| compound | system | functional | remark | thermodynamically stable charge state with EF at the 4H-SiC valence band maximum [e] | most stable charge state when EF lies at the CBM of 4H-SiC [e] |
|---|---|---|---|---|---|
| interstitial C near the SiO2 interfaces with the +c and −c polar faces of 4H-SiC (interface model 3) | 5.4 Å into the 4H-SiC from interface 2, the C face, (000-1), of 4H-SiC against SiO2, bonded to 1 C + 2 Si at charge +2, bonded to 4 Si at charge -2 | TASK | one site in one model; shallow levels aren't counted; the defect moves or rebonds away from this site; its depth differs with its charge | 2 | -2 |